Calculated properties

Compound; Symmetry; Case; Functional; Result
Eu3S2F4; I4/mmm; -; DFT (r2SCAN); "elastic shear modulus 40 GPa; Young's modulus E 105 GPa"
FeNbBr6 (iron niobium bromide); P-1; -; r2SCAN+U; enthalpy of formation -0.89 eV/atom
CsTl3CO3Cl2; Pm; -; r2SCAN+rVV10; bulk modulus 20 GPa
perovskite HfBaS3; -; -; DFT (PBE); "theoretical density 5.50 g/cc; energy relative to competing phases -20 meV/atom; energy of cohesion 5.36 eV/atom"
KLa2CuTe6 (potassium lanthanum copper telluride); C2/c; -; r2SCAN+rVV10; enthalpy of formation -1.19 eV/atom
V3Ga2B4 (vanadium gallium boride); P-6m2; -; DFT (PBE); "theoretical density 5.75 g/cc; energy of cohesion 5.76 eV/atom; density of states at the Fermi energy 0.51 per eV per atom"
LaRhB2O6; R-3; -; hybrid DFT (HSE06); calculated E_gap 3.82 eV
TaRuP; P-62m; no spin; DFT (r2SCAN); "theoretical density 12.34 g/cc; energy of cohesion 6.63 eV/atom; density of states at the Fermi energy 0.98 per eV per atom"
Ba2MgCl6 (barium magnesium chloride); I4/m; -; r2SCAN+rVV10; magnetic moment 0.00 μB/atom
Sr2BN2H; R-3m; -; DFT (r2SCAN); calculated E_gap 3.31 eV
Nd2O2Se; P-3m1; -; DFT (PBE); enthalpy of formation -2.97 eV/atom
TaSn2O2F5; P-1; NM calculation; r2SCAN+rVV10; enthalpy of formation -2.71 eV/atom